Computed values

## hexagonal AlRu₃ (P6₃/mmc), (20-21) facet
r2SCAN results
E_surf: 2.3 J m⁻²

## monoclinic Ta₃GdO₉ (P2₁/m), (1 0 -2) facet
r2SCAN results
E_surf: 0.9 J m⁻²

## trigonal ordered Sc₀.₅Al₀.₅N (P3m1), (10-11) facet
r2SCAN results
E_surf: 1.7 J m⁻²

## monoclinic IrBaAs₂ (P2₁/m), (1 0 -1) facet
r2SCAN results
E_surf: 0.6 J m⁻²

## orthorhombic Mg₆Sb₂Te₃ (Imm2), (0 1 0) facet
r2SCAN+rVV10 results
E_surf: 0.5 J m⁻²

## orthorhombic SnPd₂Ra (Pmmn), (0 0 1) facet
r2SCAN results
E_surf: 0.4 J m⁻²

## monoclinic Ga₁₅CuAs₁₅At (Cm), (1 0 0) facet
r2SCAN results
E_surf: 0.5 J m⁻²

## trigonal SnMgCaTe₃ (P3m1), (01-12) facet
r2SCAN+rVV10 results
E_surf: 0.4 J m⁻²

## cubic TaHfBaNaO₆ (F-43m), (1 1 0) facet
r2SCAN results
E_surf: 1.5 J m⁻²

## Pt2In3 (P-3m1), (11-21) surface
r2SCAN results
E_surf: 1.0 J m⁻²

## monoclinic InZn₄Li₇Si₄S₁₆ (P2), (1 1 -1) facet
r2SCAN results
E_surf: 0.2 J m⁻²

## La8LuSc7SbAsSe12S8Br2 (P1), (100) surface
r2SCAN results
E_surf: 0.7 J m⁻²